First-principles data

Pd(111) with a surface layer of Pd$_{3}$Au (T = 250 °C, strain = +0.5%); RPBE; minimum exchange energy with the second layer: 0.34 eV; energy of adsorption of CO on the surface: -1.61 eV